DFT results

| crystal | symmetry | system | functional | result |
|---|---|---|---|---|
| BiSc₂NaO₆ | R3 | point defect Na_Bi×, cell size N_atoms = 40 | DFT-r2SCAN | net spin moment of the cell 4 μB; largest spin moment on one atom 0.809 μB |
| SrO2 | Cmcm | La substituting for Sr, 1 in 12 | DFT-r2SCAN | net spin moment of the cell 1 μB; largest spin moment on one atom 0.493 μB |
| HgO | P3221 | Co substituting for Hg, 16.7% Co | optPBE-vdW | net spin moment of the cell 3.045 μB; largest spin moment on one atom 2.541 μB |
| sinoite (Si₂N₂O) | - | point defect Nb_Si, site fraction 1/16 | DFT-r2SCAN | net spin moment of the cell 1 μB |